## low-density a-InGaZnO<sub>4</sub> model with ρ = 5.24 g·cm⁻³, Ga atom (bonded to 4 O; 3.61 Å from the defect) at an O vacancy with one H 2.8 Å away (charge -1; as H on metal; the missing O was bonded to 2 Ga and 2 Zn; the metals nearest to the vacant site are Ga at 1.5 Å, Ga at 1.6 Å, Zn at 2.5 Å, Zn at 2.8 Å and Ga at 3.6 Å)
HSE06 on r2SCAN geometries results
remark: such values missed their lab check; a learned potential made the glass; metals trap two of the electrons, and in HSE06 such forms are almost never as stable as charge +1
nuclear quadrupole coupling constant C_Q of ⁷¹Ga: -15.0 MHz

## pristine Cu(100) slab, band of the antisymmetric Si-C stretch of CH3 bonded to Si (mixed with the rock of CH3 bonded to Si; 2 modes per cell) at the reacting site after the step SiMe3(NMe2) → SiMe3* + NMe2*, simulation cell of 1.0 nm²
PBEsol results
remark: the product may have lower forms
mean length of the bonds involved in the stretch: 1.902 Å

## CH<sub>3</sub>CH(CH<sub>3</sub>)NCHCH<sub>3</sub> on Al-terminated Ni<sub>2</sub>Al<sub>3</sub>(10-11)
rev-vdW-DF2 results
change in zero-point vibrational energy (ZPVE) upon adsorption: 0.03 eV
Bader charge on the adsorbate (net): -1.57 e
Δφ on adsorption at 1.21 nm² per adsorbate: -0.30 eV
top harmonic vibrational frequency of the adsorbed species: 3027 cm^-1

## cubic Y2O3 in Ia-3, Hf on Y's site next to N on O's site, charge -1, spin 1/2, on the Y site with 6 O at a mean 2.28 Å, about C1 symmetry, nucleus: N with 1 Hf at 2.03 Å and 3 Y at 2.31 to 2.34 Å, part of the defect, 5.4 Å from the atom with the most spin
DD-PBE0 on HSE06 geometries results
isotropic part of the nitrogen-14 hyperfine tensor: 0.15 MHz
¹⁴N anisotropic hyperfine constant b (A∥ = a + 2b): 0.03 MHz
net spin within the atom's Voronoi cell: 0.000 electrons

## 4H-SiC(11-20) with an overlayer of SiO<sub>2</sub>, C atom (bonded to 4 Si at 1.88 Å; 3.1 Å from the defect's centre; 3.7 Å into the 4H-SiC from the interface) at a C vacancy (charge 0; 6.9 Å into the 4H-SiC from the interface) in a stack
PBEsol ΔSCF on HSE06 geometries results
remark: atoms' shifts narrowly missed their lab check; one small model of the interface
E<sub>B</sub>(C 1s, with defect) − E<sub>B</sub>(C 1s, same atom without defect): -0.12 eV
initial-state contribution to the C 1s core-level shift relative to the same atom without the defect: -0.03 eV
final-state contribution to the C 1s core-level shift relative to the same atom without the defect: -0.09 eV

## F replacing N near the interface between an Al<sub>2</sub>O<sub>3</sub> overlayer and GaN(0001), depth 6.2 Å in the GaN, Ga-polar (0001) face against Al<sub>2</sub>O<sub>3</sub>, interface 1
r2SCAN results
remark: one site in one model; shallow levels aren't counted
most stable defect charge state with the Fermi energy at the valence-band maximum of GaN: 2 e
q(E<sub>F</sub> = E<sub>CBM</sub>), GaN: 0.00 e

## reaction I2* → 2 I* on N-terminated ε-TaN(10-11)
RPBE//rev-vdW-DF2 results
remark: no saddle, as the path falls straight to the products; a reactant or product has no intact minimum
highest energy on the proposed pathway, relative to the vapour-phase reactant: -0.44 eV

## monoclinic HfO2 in P21/c, La on Hf's site next to W on Hf's site, charge 0, spin 1/2, about C1 symmetry, nucleus: W with 7 O at 1.92 to 2.23 Å, part of the defect and with the most spin
PBEsol on HSE06 geometries results
net spin within the atom's Voronoi cell: 0.664 electrons

## SiH<sub>2</sub>I<sub>2</sub>* dissociating to SiH<sub>2</sub>I* + I* on Co/Si-terminated CoSi(100) at 3.2 Me-amd/nm², 1.56 nm² cell, Me-amd: N,N'-dimethylacetamidinate
RPBE//rev-vdW-DF2 results
remark: the layer has a lower arrangement that the search missed; the saddle has no imaginary mode on a rigid slab; any barrier to entering the layer is left out; the saddle is mainly another motion than the bond's breaking
TS energy vs. gas-phase reactant: 1.84 eV

## the reaction cyclo[CCCHCHCH]* → CCHCHCHC* on Pt(111)
harmonic transition-state theory on optB88-vdW//rev-vdW-DF2 results
remark: the same calculation in rev-vdW-DF2 missed its lab check on barriers
decadic logarithm of the forward rate coefficient in s⁻¹ at 200 °C: 8.6
decadic logarithm of the forward rate coefficient in s⁻¹ at 300 °C: 9.4
decadic logarithm of the forward rate coefficient in s⁻¹ at 400 °C: 10.0
log10 of the reverse rate constant in s⁻¹ at 300 °C: -2.3

## aniline adsorbed on bare monoclinic ZrO2(001), intact molecule, surface coverage 0.93 nm^-2
r2SCAN+rVV10 results
remark: the surface is metastable, as it has a lower form
surface deformation energy: 0.23 eV
distortion energy of the adsorbate, E<sub>dist</sub>,ads: 0.08 eV
interaction energy between the distorted adsorbate and distorted surface: -1.85 eV
ΔE<sub>c</sub>,nl on adsorption (nonlocal dispersion term): -0.40 eV

## clean SrO-terminated tetragonal SrTiO<sub>3</sub>(001) surface after substitution of 2.5 O nm⁻² by 2 Br each, cell area 1.21 nm²
r2SCAN+rVV10 results
remark: a rebuilt layer, which a real surface needn't reach
mean Bader charge of added Br bonded to 4 Sr and 1 Ti: -0.79 e
mean Br-Ti bond length for added Br bonded to 4 Sr and 1 Ti: 3.129 Å
mean r_Br–Sr for added Br bound to 4 Sr and 1 Ti: 3.177 Å

## the gas-phase protolysis InCp + CH3CH2OH → In(CH3CH2O) + CpH
ωB97M-V//ωB97X-D3(BJ) results
remark: this method missed its lab check on activation energies; the saddle lies below the separated products
enthalpy barrier at 298 K with respect to the free reactants on the singlet potential energy surface: 61.9 kJ mol⁻¹

## reaction Sc(Me-amd)Cp2(g) + 1/2 Si2Cl6(g) → ScSi(s) + 2 CpH(g) + 2 C2H2(g) + N2(g) + 3 HCl(g), Me-amd: N,N'-dimethylacetamidinate
RPBE//rev-vdW-DF2 results
remark: this method missed its lab check, putting depositions too far uphill
reaction energy (electronic): 8.99 eV
free energy of reaction, ΔG<sub>r</sub>, at 200 °C and a partial pressure of 1 bar for each gas: 3.75 eV
free energy of reaction, ΔG<sub>r</sub>, at 300 °C and a partial pressure of 1 bar for each gas: 2.80 eV
free energy of reaction, ΔG<sub>r</sub>, at 400 °C and a partial pressure of 1 bar for each gas: 1.86 eV

## Mo<sub>2</sub>C (molybdenum hemicarbide) in Pbcn, No. 60, interstitial F atom (F<sub>i</sub>), in equilibrium with HF and H<sub>2</sub> at 1 bar each, compound phases excluded
PBEsol on rescaled r2SCAN geometries results
remark: not checked against measurements
common logarithm of the equilibrium F-to-host atom ratio in solid solution at 100 °C: -53.3
common logarithm of the equilibrium F-to-host atom ratio in solid solution at 400 °C: -31.6
common logarithm of the equilibrium F-to-host atom ratio in solid solution at 800 °C: -21.4

## gas-phase dissociative ionization e⁻ + In(NMe2)3 → In(NMe2)2 + NMe2⁺ (rearranged) + 2 e⁻
PBE0-D3(BJ)//ωB97X-D3(BJ) results
remark: not checked against measurements
thermochemical threshold at 0 K: 8.02 eV

## the third transition state in the aqueous cleavage of the Si-N bond of Si(OH)3-NHSi(NH2)3 (a cluster model of silicon nitride) by water (helped by H3PO4), 3 further explicit waters, etchant at 1 mol/L, associative path; at this point: H transfer
B3LYP-D4/C-PCM results
Si(central)–N(leaving) bond length: 1.824 Å
imag. freq. (abs. value): 760 cm^-1

## pristine tungsten (110) substrate, N atom (in C12H30MoN4; bonded to 2 C and Mo) of reacted Mo(NtBu)2(NMe2)2 (split into C10H24MoN3 (on W) and C2H6N (on W)), at a coverage of 0.67/nm²
r2SCAN ΔSCF on r2SCAN+rVV10 geometries results
remark: not checked against measurements; other products may be lower
core-level N 1s binding-energy shift (relative to N bonded to 2 C and Mo in gaseous Mo(NtBu)2(NMe2)2, after adding the adsorbate-free surface's work function): -0.40 eV
initial-state part of the N 1s shift (relative to N bonded to 2 C and Mo in gaseous Mo(NtBu)2(NMe2)2, after adding the adsorbate-free surface's work function): 1.59 eV
final-state (screening) part of the N 1s shift (relative to N bonded to 2 C and Mo in gaseous Mo(NtBu)2(NMe2)2, after adding the adsorbate-free surface's work function): -1.99 eV

## amorphous Si<sub>28</sub>B<sub>6</sub>P<sub>4</sub>O<sub>75</sub> (BPSG, 3 B : 2 P : 14 Si), reaction P-O + HCl → P-Cl + H-O of one molecule with one P-O bond, single site picked for low TS energy, d(P–O) = 1.56 Å, attacked P coordination 4 O, leaving O coordination 1 P + 1 Si, ∠P–O–Si = 134°
rev-vdW-DF2 on r2SCAN+rVV10 geometries results
remark: not checked against measurements; the glass is a bond-switching model
pre-reactive complex energy relative to the separated reactants (free molecule and empty glass): 0.18 eV

## CuAu-type In<sub>0.5</sub>Ga<sub>0.5</sub>As, Be–vacancy complex (Be<sub>Ga</sub>–Vac<sub>As</sub>), In and Ga in alternate (001) planes (the real alloy is mostly random), charge 0, Cs symmetry, local vibrational mode: the 2nd highest of 3
r2SCAN results
mode kinetic energy fraction on the defect Be: 0.93
fraction of the mode's kinetic energy on an As atom 2.24 Å from the defect's Be (larger fraction of 2 such atoms): 0.03
kinetic energy distribution (KED) fraction for the more weakly contributing of 2 As atoms located 2.24 Å from the defect Be: 0.03
vibration angle of the defect's Be atom with respect to the c-axis: 90 degrees

## As dangling bond with one As, one Ga and one In back-bond near the Al<sub>2</sub>O<sub>3</sub>/As-terminated In<sub>0.5</sub>Ga<sub>0.5</sub>As(001) interface, 1.3 Å into the In0.5Ga0.5As from interface 1, the upper As-terminated (001) face of In0.5Ga0.5As against Al2O3, total charge -1, reaction: As-H + H in a bond of the channel → bare As + H2
HISS results
remark: one path at one site in one model; an end point may not be fully relaxed; may include a change elsewhere in the stack; the path dips below its start; the reactants have a lower arrangement; the products have a lower arrangement; not checked against measurements
reaction energy: 0.18 eV

## a 4-atom Mn cluster on monolayer 1T-PtSe2, lowest flat-lying form
r2SCAN+rVV10 results
remark: the flat form isn't level
d<sub>min</sub>(Mn-Mn) in the cluster: 2.68 Å
shortest bond length to surface Se: 2.57 Å
total Bader charge of the cluster: 2.23 e
sum of the Hirshfeld spin moments of the cluster atoms: 9.4 μ_B
adhesion energy relative to the free cluster frozen in its supported geometry (positive = bound): 5.44 eV

## a-InGaZnO (In:Ga:Zn = 3:2:1), O atom (bonded to 3 In and 1 Ga; 2.82 Å from the defect) at interstitial H (charge -1; as H on metal; nearest metals Ga at 1.5 Å, In at 2.3 Å, Ga at 3.4 Å, Ga at 3.7 Å and Zn at 3.8 Å)
HSE06 on r2SCAN geometries results
remark: such values missed their lab check; a learned potential made the glass; usually not the lowest form at this charge; includes a lasting rearrangement of the glass
NQCC C_Q for ¹⁷O: 3.64 MHz

## bare α-Al2O3(1-102), etch step CHF3(g) → CHF2 (on 1 Al and 1 O) + F (on 1 Al) (CHF3 breaking its C-F bond), 1.22 nm² cell
r2SCAN+rVV10 results
remark: not checked against measurements
ΔE<sub>ads</sub> prior to reaction (< 0 when bound): -0.83 eV
ΔE<sub>rxn</sub> from isolated reactants to product: -1.90 eV

## NbSi2 in P6222, free-standing 1.18 nm diameter [2-1-10] nanowire, 36 atoms per repeat, as Nb12Si24, 300 K, current along the wire, by projection on atomic spheres
r2SCAN results
remark: partly reconstructed from the ideal cut; magnetic here, unlike the bulk, perhaps spuriously; functionals differ widely on its moments; its moments gain little, and may vanish with more k-points
ballistic conductance projected onto the under-coordinated atoms, normalised to the total: 81.0 %

## amorphous SiO<sub>2</sub> surface with an OH density of 4.1 nm⁻², reaction O-SiHCl2* + H2O → O-SiHCl(OH)* + HCl (co-reactant's ligand exchange; following O-H* + SiHCl3 → O-SiHCl2* + HCl; the grafted Si is bonded to one O of the surface), surface supercell of 1.45 nm²
ωB97M-V//r2SCAN+rVV10 results
remark: r2SCAN+rVV10 missed its lab check on barriers; one patch of a glass that a learned potential made
activation barrier, largest rise from a minimum to a saddle: 0.68 eV
apparent barrier referenced to separated reactants: 0.16 eV
reverse activation energy, taken as the largest rise from a minimum to a saddle point: 0.72 eV

## a shorted capacitor of tetragonal (P4mm) PbZr0.5Ti0.5O3 (001) between Co-ended CoAl(001) electrodes, 17 cation planes thick, ending in PbO, ordered alloy, CsCl-type CoAl strained to fit the film, abrupt single-domain model
LDA on r2SCAN+rVV10 geometries results
remark: the same calculation in r2SCAN+rVV10 missed its lab check; sensitive to spin; a band edge may be pinned at the Fermi level; includes any change in the interface's bonding
Δφ<sub>Bn</sub> on switching P from pointing toward the electrode to pointing away from it: 0.77 eV

## Ca1 Cu1 Sn1 in Imm2, No. 44, structure optimized with r2SCAN, axes chosen so that b > c > a
r2SCAN results
resistivity–mean free path product for transport along a, constant-λ approximation: 16.3 ×10⁻¹⁶ Ω m²
product of bulk resistivity and electron mean free path for current along b, with constant mean free path: 41.6 ×10⁻¹⁶ Ω m²
(ρ₀λ)_c, constant mean free path: 38.3 ×10⁻¹⁶ Ω m²
ρ·λ (constant-MFP model, with ρ taken as 3/Tr σ): 26.9 ×10⁻¹⁶ Ω m²

## NbN (niobium(III) nitride) in P-6m2, No. 187, K substituting for Nb (K<sub>Nb</sub>)
RPBE on r2SCAN geometries results
remark: not checked against measurements; a structure wasn't relaxed in its final electronic state
dissolution energy of K with elemental bulk K and Nb as reference states: 6.67 eV

## hydrogen at an interstitial site near the junction of orthorhombic-phase HfO<sub>2</sub>(100) and amorphous SiO<sub>2</sub>, interface 2, 4.0 Å deep in orthorhombic HfO<sub>2</sub>, binds 1 O when in charge state +1 and 3 Hf when in charge state -2
HISS results
remark: one site in one model; the same calculation in HSE06 missed its lab check
position of the +1/-1 level above the valence-band top of orthorhombic HfO<sub>2</sub>: 4.44 eV

## cyclo[CH(SiI3)CHCHCHCH] adsorbed on Si/Ti-terminated C54-TiSi2(131) (axes a < b < c)
detailed balance with unit sticking on rev-vdW-DF2 results
remark: this method missed its lab check on binding energies; some starts fell apart, so it may be short-lived
log10 of the thermal desorption rate constant k<sub>des</sub> in s⁻¹ at 200 °C: -5.8
log10 of the thermal desorption rate constant k<sub>des</sub> in s⁻¹ at 300 °C: -1.5
log10 of the thermal desorption rate constant k<sub>des</sub> in s⁻¹ at 400 °C: 1.5

## zinc blende Al0.67Sc0.33N with As on 4.17% of the anion sites, stress-free, one quasi-random Al32Sc16N46As2 cell
r2SCAN+rVV10 results
remark: not checked against measurements
E − E<sub>wz</sub>: 104.3 meV per formula unit